Simulation summary

r2SCAN gives a Ga atom (bonded to 4 O; 3.94 Å from the defect) at an O vacancy holding two H (charge 0; as two H on metals; the missing O was bonded to 4 In; nearest metals In at 2.1 Å, In at 2.3 Å, In at 2.3 Å, In at 2.5 Å and Zn at 3.5 Å) in low-density a-InGaZnO4 model with ρ = 5.53 g·cm⁻³ (remark: such values missed their lab check; a learned potential made the glass; the structure isn't a minimum in HSE06) a ⁷¹Ga quadrupole coupling constant (C_Q) of -11.9 MHz and an EFG asymmetry parameter η of 0.78.